Computed values

1. osmium mercury silicide (Os₄Hg₃Si₃) [C2/m]: PBEsol mean distance between the mercury site and the 12 closest atoms 3.163 angstrom